Computed values

compound & space group & case & functional & remark & result \\
\hline
Cu2SiPAs & P4mm & - & PBE & - & energy of formation 0.2 eV/atom \\
Pd₃Au intermetallic & I4/mmm & - & r²SCAN & - & density of states within about 0.2 eV of the Fermi level 1.276 states/eV per atom \\
AuYH₂O₄ & Pm & - & SevenNet-0 (machine-learned potential) & - & volume 11 Å³/atom \\
Sr2HfZrO6 & Fm-3m & - & HSE06@PBE & - & computed band gap 5.4 eV \\
CuPt-ordered In₀.₅Ga₀.₅Sb & - & - & MS2 & - & volume 31 Å³/atom \\
barium lead zinc sulfide (BaPb₇Zn₄S₁₂) & Pm & - & revTPSS & doubtful: it includes the strain energy of another functional's geometry & energy of formation -0.7 eV/atom \\
chromium cobalt germanide (Cr₃Co₃Ge₂) & P-6m2 & - & MACE-MPA-0 (machine-learned potential) & - & lowest optical phonon at the zone centre (negative if imaginary) 76.24 cm⁻¹ \\
ScTiN2 & P4/mmm & at 10 GPa & LDA & - & density of states within about 0.2 eV of the Fermi level 0.266 states/eV per atom; mean Fermi velocity 7.035 10⁵ m/s \\